Computed values

| Compound | Symmetry | Theory | Density [g/cm3] | Energy relative to competing phases [meV per atom] | Crystal binding energy relative to isolated atoms [eV atom⁻¹] |
|---|---|---|---|---|---|
| orthorhombic B1 Cs1 Li2 S3 | Pnma | DFT-r2SCAN | 2.60 | -5 | 3.95 |